Calculated properties

In-site Cd in bixbyite In2O3 (charge +1, spin 1, on the In site with 6 O at a mean 2.19 Å, about C2 symmetry, nucleus: In with 6 O at 2.13 to 2.19 Å, 2.19 Å from the atom with the most spin, mean of 2 alike) was studied in r2SCAN on HSE06 geometries (remark: a lower, rearranged state exists; the isotropic part lacks core polarization), where its ¹¹⁵In isotropic hyperfine constant equals -68.7 MHz and its ¹¹⁵In dipolar hyperfine coupling T (A∥ = A_iso + 2T) equals -1.14 MHz.
Within RPBE//r2SCAN+rVV10, the reaction Si3H8(g) → Si3H7* + H* (dissociative adsorption; Si3H7 goes to the Ge rest atom and H to the Ge adatom) at an adatom and the nearest rest atom (bare Ge and bare Ge) on adatom-reconstructed clean Ge(111)-2×2 (slab model with a 1.66 nm² lateral cell) (remark: not checked against measurements) is found to have an adsorption energy before reaction (negative if bound) of 0.28 eV and an E_rxn (product vs. separated reactants) of -0.08 eV.
Within r2SCAN+rVV10, Mg/Mo co-doped tetragonal HfO2 (P42/nmc) with 6.25% Mg and 6.25% Mo on the cation sites (zero pressure, one Hf28Mg2Mo2O64 SQS) (remark: this method missed its lab check; the tetragonal cell is distorted, and is tetragonal only on average) is found to have an average clamped static dielectric constant of 31.2, a minimum principal static dielectric constant (clamped, constant strain) of 20.7, a middle eigenvalue of the static dielectric tensor at fixed strain of 29.9 and a largest principal low-frequency dielectric constant, clamped (fixed strain) of 43.1.
Within r2SCAN+rVV10, the band of the Sn-O stretch of OH bonded to Sn (one mode per cell) at the reacting site after the step Sn-O-H* + HfCl4 → Sn-O-HfCl3* + HCl (earlier: SnCl4 binds at O-H and loses Cl as HCl, then H2O replaces the grafted group's Cl with OH, releasing HCl (three times)) on α-cristobalite SiO2(101) surface with 4.9 single silanol groups per nm² (computational cell 1.6 nm² in area) (remark: the product may have lower forms) is found to have a mean length of the bonds involved in the stretch of 1.953 Å, a k∥ (Cartesian, interatomic, along the bond) of 18.9 eV/Å² and a contribution of the assigned motion to the band of 32 %.
Interstitial C diffusion in Al3Ru2 in I4/mmm, no. 139 (along the slowest direction, in the (001) plane) was studied in r2SCAN+rVV10 + harmonic transition-state theory on rescaled r2SCAN geometries and vibrations (remark: not checked against measurements), where its log10 of the diffusion coefficient in m²/s at 100 °C equals -32.7, its log10 of the diffusion coefficient in m²/s at 400 °C equals -20.8, its log10 of the diffusion coefficient in m²/s at 800 °C equals -15.3, its diffusion activation energy Q (from the slope of the Arrhenius plot at 400 °C) equals 1.98 eV and its log10 D0 (D0 in m²/s, T = 400 °C) equals -6.0.
the formation of ScBr2* and Br* from adsorbed ScBr3 on (010)-oriented ScSi with Sc/Si surface termination (Miller indices for c < a < b) was studied in RPBE//rev-vdW-DF2, where its Ea from the adsorbed reactant equals 0.61 eV and its ETS relative to the gas-phase reactant equals -2.23 eV.
Within harmonic transition-state theory on r2SCAN+rVV10//rev-vdW-DF2, the bond-breaking step CH3CH(CH3)OH* → CH3C(CH3)OH* + hydrogen adatom on ruthenium (0001) with a preadsorbed PF3 density of 2.9 nm⁻² (slab area 1.02 × 10⁻¹⁴ cm² per cell) (remark: the same calculation in rev-vdW-DF2 missed its lab check on clean surfaces' barriers; may be too fast, as any rise to the separated fragments isn't counted) is found to have a log10 of the rate constant of the forward reaction in s⁻¹ at 200 °C of 5.3, a log10 of the rate constant of the forward reaction in s⁻¹ at 300 °C of 6.5 and a log10 of the rate constant of the forward reaction in s⁻¹ at 400 °C of 7.4.
Within ωB97M-V/C-PCM//B3LYP-D4, the aqueous cleavage of the Si-N bond of SiF3-NHSiH3 (a cluster model of silicon nitride) by HF2⁻ (2 further explicit waters, etchant at 1 mol/L, associative path) (remark: this method missed its lab check; the change with temperature is unreliable; a deeper minimum may come first, from which it would be higher; ωB97M-V's Si-N barriers are far below those from measured etch rates) is found to have a log10(k_Eyring/s⁻¹) per bond at 80 °C with 1 mol/L etchant of 8.1.
The etch step *AlF2 + *N + HF(g) + H2O(g) → *AlF2-F + *N-H + H2O(g) (HF splitting its H-F bond over AlF2 and N, with H2O as the proton's relay) on AlN(0001) partially F-terminated (0.75 F per top Al) (simulation box with 1.00 nm² in-plane area) was studied in r2SCAN+rVV10 (remark: the polar slab has an unscreened field), where its ΔZPE for co-adsorption of both molecules prior to reaction equals 0.23 eV.
Within r2SCAN with half a core hole, an O atom (neighbours Ga at 1.86 Å (which has 4 O), Ga at 1.92 Å (5 O), In at 2.05 Å (5 O)) in amorphous InGaO_x (In/Ga = 1/5) (pristine, quenched model 1, 1 eV broadening, energies calibrated against the measured ZnO peak) (remark: not checked against measurements; a learned potential made the glass) is found to have a peak absorption cross section at the oxygen K edge (1st peak out of 2) of 0.80 Mb and an O K-edge absorption cross section at the 2nd of 2 peaks of 1.06 Mb.
Se-site Si in ordered Mg0.25Zn0.75Se in P-43m, no. 215 (alloy with ordered site occupancies) was studied in G₀W₀@r2SCAN + r2SCAN relaxation energies (remark: an unsure finite-size correction; the host's gap may be too narrow; not converged with the cell's size; not checked against measurements), where its (4+/2+) transition level above the valence band equals 0.68 eV.
Ti diffusion along the Σ11 (113)[1-10] symmetric tilt grain boundary in bcc Mo was studied in RPBE (remark: the same calculation in r2SCAN missed its lab check), where its segregation energy relative to the most stable site in bulk Mo (negative = favourable) equals -0.27 eV.
the gas-phase dissociative ionization e⁻ + WHEt5 → WHEt4 + C2H5⁺ + 2 e⁻ was studied in r2SCAN-D4//ωB97X-D3(BJ) (remark: not checked against measurements), where its thermochemical threshold at 0 K equals 9.67 eV.
The band of the antisymmetric C-H stretch of CH3 bonded to Si (6 modes per cell) at the reacting site before the step O-SiMe3* + AlMe3 → O-AlMe2* + SiMe4 (earlier: SiMe3(NMe2) binds at O-H and loses NMe2 as HNMe2) on hydroxylated α-Al2O3(0001) with a bridging OH density of 15.3 nm⁻² (computational cell 1.4 nm² in area) was studied in r2SCAN+rVV10 (remark: such values missed their lab check in r2SCAN+rVV10), where its minimum harmonic wavenumber among the band's modes equals 3071 1/cm and its highest harmonic normal-mode frequency within the band equals 3098 1/cm.
Within HSE06 + one-dimensional multiphonon theory, Te-site F in CdTe (spin-polarized, total moment 1 μB at charge state 0 and 0 μB at charge state -1) (remark: one charge is never the lowest (negative U); it has rearranged away from the named sites; such values missed their lab check badly, and real capture can be far faster) is found to have a direct multiphonon-emission cross section for conduction-band electron capture at room temperature, q = 0 of 1e-13 cm², a direct multiphonon-emission cross section for conduction-band electron capture at 150 K, q = 0 of 1e-13 cm², a direct multiphonon-emission cross section for conduction-band electron capture at 450 K, q = 0 of 8.6e-14 cm², a Cn (300 K, direct multiphonon capture, defect charge q = 0 before capture) of 3.8e-06 cm³/s and an activation energy of the electron capture cross-section near 300 K, charge state 0 of -0.01 eV.
Within PBE0-D3(BJ)//ωB97X-D3(BJ), gaseous Fe(C6H6)(C4H6) (name: (benzene)(butadiene)iron) (remark: not checked against measurements; the double hybrid and the other functionals disagree; the ion is at best metastable) is found to have an EA_ad of 0.07 eV and a vertical detachment energy of the anion of 1.18 eV.
a Si dangling bond (backed by two Si and one Ge) with N in place of the Si near the interface of HfO2/SiO2 on Si0.5Ge0.5(001) strained to Si (d = 0.6 Å into Si0.5Ge0.5, measured from interface 1 (SiO2 on the upper (001) face of Si0.5Ge0.5)) was studied in r2SCAN (remark: one site in one model; the same calculation in HSE06 missed its lab check), where its (0/-1) charge transition level above the VBM of Si0.5Ge0.5 equals 0.39 eV.
An ordered monolayer of the alkene C10H20 (Si-H* + R-CH=CH2 → Si-CH2CH2R*, R = octyl) on Si(110), with one H on each top Si atom (3.19 molecules per nm², 2 per cell) was studied in rev-vdW-DF2, where its gauche defect count of the molecular tails equals 0 per cell, its average number of bonds formed with the substrate equals 1 per molecule and its average adsorbate–substrate bond length d(C–Si) equals 1.92 Å.
An O atom (in C9H21O3Ti; bonded to C and Ti, and to Zn of the surface; one of 2 alike) of the adsorbed product of the step Ti(OiPr)4 → Ti(OiPr)3* + OiPr* on bare wurtzite ZnO(10-10) (coverage 0.75 per nm²) was studied in HSE06 ΔSCF on r2SCAN+rVV10 geometries (remark: its lab check passed, but had no case like this; the product may have lower forms), where its binding energy Eb of the oxygen 1s level with respect to the vacuum level of the surface without adsorbates (calibrated to one measured line) equals 536.50 eV and its ΔBE(O 1s) vs. the substrate peak equals 1.12 eV.
An O atom (neighbours In at 1.99 Å (which has 4 O), In at 2.15 Å (5 O), In at 2.21 Å (5 O); 1.94 Å from the defect) at an O vacancy (charge +2; the missing O was bonded to 3 In; nearest metals In at 1.9 Å, In at 2.0 Å, In at 2.2 Å, In at 3.7 Å and In at 3.9 Å) in amorphous In-Zn oxide (In:Zn = 5:1) (1 eV broadening, energy scale calibrated to ZnO's measured peak) was studied in r2SCAN with a full core hole (remark: not checked against measurements; a learned potential made the glass), where its peak absorption cross section at the oxygen K edge (1st peak out of 3) equals 0.94 Mb, its O K-edge absorption cross section at the 2nd of 3 peaks equals 0.66 Mb and its O K-edge XANES intensity at the top of peak 3 of 3 (as a cross section) equals 0.58 Mb.
Within HSE06, a pair made of H at an interstitial site and H at an interstitial site in zincblende BN (charge +1, spin 1/2, about C3v symmetry, nucleus: B with 2 H at 1.31 to 1.42 Å and 3 N at 1.50 to 1.51 Å, 1.31 Å from the atom with the most spin) (remark: this charge is never the stable one; in a test radical the isotropic part was over 25% off the all-electron value) is found to have a boron-11 hyperfine tensor eigenvalue closest to zero of 13.8 MHz, a principal ¹¹B hyperfine coupling constant with the second-largest absolute value of 13.8 MHz, a boron-11 HFC principal value (largest in magnitude) of 92.1 MHz and a core contribution to A_iso(¹¹B) of -30.1 MHz.
Within RPBE on rescaled r2SCAN geometries, a free-standing 0.68 nm thick (112) film of NbAs in I41md, no. 109 (asymmetric slab of 6 atomic layers, ordered H adlayer of 3.2 atoms/nm² on the Nb-terminated top surface, T = 300 K, transport along [11-1]) (remark: not checked against measurements; functionals differ widely on its moments; very sensitive to the Fermi level) is found to have a ballistic electrical conductance per unit transverse length of 0.912 G₀/nm, a ballistic conductance per unit cross-sectional area of 0.103 ×10¹⁵ S/m², a (G_bal/A)/(G_bal/A)_bulk of 3.24, a ratio of electrical conductivity to that of the bulk for a common constant relaxation time of 1.49, a majority-spin ballistic conductance fraction G_maj/(G_maj + G_min) of 56 % and a G_bal/G_bal,clean along the same crystal direction of 0.777.
Ta on Zr's site next to Y on Zr's site in monoclinic ZrO2 in P21/c (charge +1, spin 1/2, about C1 symmetry, nucleus: O with 1 Ta at 1.91 Å, 1 Zr at 2.22 Å and 1 Y at 2.23 Å, 2.86 Å from the atom with the most spin) was studied in HSE06, where its isotropic ¹⁷O hyperfine constant A_iso equals -5.18 MHz, its axial component of the ¹⁷O hyperfine tensor, (A∥ − A_iso)/2 equals -4.63 MHz, its oxygen-17 quadrupole coupling constant (QCC) equals 0.91 MHz, its EFG asymmetry parameter η equals 0.69, its Voronoi spin population of the atom equals 0.025 electrons and its atomic s spin population ρs (PAW sphere) equals 0.001 electrons.
A Zn atom (bonded to 4 O; 2.93 Å from the defect) at interstitial H (charge +1; as a hydroxyl; nearest metals Zn at 2.4 Å, Zn at 2.4 Å, Zn at 2.5 Å, Zn at 2.6 Å and In at 2.8 Å) in amorphous InZnO_x (In/Zn = 1/2) was studied in r2SCAN (remark: such values missed their lab check; a learned potential made the glass), where its ⁶⁷Zn quadrupole coupling C_Q (eQV_zz/h) equals -23.6 MHz and its EFG asymmetry parameter η equals 0.26.